Simulation summary

With PET-OMAD-S (machine-learned potential), we obtain for ordered Ta₂.₅Nb₀.₅Si₂ (P4/m) a cell volume per atom of 15.5 Å^3/atom.
Calculations on Ba6PtAs2 (C2/m) with DFT-LDA yield an electronic DOS in a window of about ±0.2 eV centered on the Fermi energy of 0.671 states/eV per atom.
With SOGGA11, we obtain for a neutral zinc vacancy (VZn) in Cu₃Zn (C2/m) (32-atom cell, Zn-rich) (remark: doubtful: it includes the strain energy of another functional's geometry) an E_f of 0.53 eV.
With r²SCAN, we obtain for the (11-20) surface of Sc4NiCu2Ga (R-3m) (6.8 Å film) a surface energy of 1.42 J m⁻².